First-principles data

* Si dangling bond (backed by one Ge, one O and one Si) with P in place of the Si near the interface of HfO2/SiO2 on Si0.5Ge0.5(001) strained to Si, 0.4 Å inside Si$_{0.5}$Ge$_{0.5}$ from its lower (001) interface with SiO$_{2}$ (interface 4): HSE06 hybrid DFT (remark: one site in one model; shallow levels aren't counted) stable charge state across the Si$_{0.5}$Ge$_{0.5}$ band gap 0.00 e
* a shorted capacitor of wurtzite AlN (0001) between Pt(111) electrodes, 8 cation planes thick, fcc Pt strained to fit the film, single domain, with 1/3 F added for each outermost cation at its top interface, polarized away from the top interface: r2SCAN+rVV10 (remark: not checked against measurements; an interface reacted; an electrode reconstructed in the reference capacitor) shift in the top-electrode electron injection barrier, referenced to the stoichiometric interface -0.43 eV
* amorphous InGaZnO$_{4}$ slab bearing 6.9 OH per square nanometer of surface, band of the twist of SiH2 bonded to N and O (mixed with the C-C stretch of CH3 bonded to C; one mode per cell) at the reacting site before the step O-H* + O-SiH2(NHtBu)* → (O)2SiH2* + tBuNH2 (earlier: SiH2(NHtBu)2 binds at O-H and loses NHtBu as tBuNH2), supercell cross-section 1.2 nm²: rev-vdW-DF2 (remark: such values missed their lab check in r2SCAN+rVV10; one small patch, and a learned potential made the glass) band position (harmonic approximation) 782 cm^-1
* fourth transition state in the aqueous cleavage of the Si-N bond of Si(NH2)F2-N(SiH3)2 (a cluster model of silicon nitride) by H3PO4 with H3O⁺, 3 further explicit waters, etchant at 1 mol/L, its parts already together, associative path; at this point: H transfer: ωB97M-V/SMD//B3LYP-D4 WBI of the Si–N bond to the leaving group 0.47, partial charge on the central Si from IAO population analysis 1.87 e, q$_{IAO}$(leaving N) -1.08 e